Simulation summary

At the GGA-PBEsol level, AlLiY₄Zn₂ in R3̄m shows a room-temperature resistivity of 94.9 μΩ cm.

At the bond-order (force field) level, CdTe₂Zn in Pmm2 (remark: without LO-TO splitting) shows a maximum zone-center phonon frequency (no LO-TO splitting) of 236 cm⁻¹.

At the SevenNet-0 (machine-learned potential) level, Mg2Sc3TiC2Sn2 in Fmmm shows a S-wave velocity of the polycrystalline material of 3.048 km/s and a Debye temperature derived from elastic moduli of 391.0 K.

According to N12, ScPd2CuGa2 in P-3m1 has a density of electronic states g(E) within roughly 0.2 eV on either side of the Fermi level of 0.462 states/eV per atom.

At the HSE level, Ag₄CaP₂ in Cmmm (+1.6% biaxial strain in the (001) plane, other dimensions held) (remark: without LO-TO splitting) shows a maximum zone-center phonon frequency (no LO-TO splitting) of 389 cm⁻¹.

According to PBE0-1/3, Cd₅S₂Te₃ in Imm2 has a calculated E_gap of 2.31 eV.

According to GGA-PBEsol, GaN₇Sc₆ in R3̄ has a calculated minimum vertical band gap of 1.361 eV.

According to r2SCAN+D3(BJ), CaRe₂O₈ (calcium perrhenate) in P3̄m1 has an effective mass of electrons of 1.84 mₑ.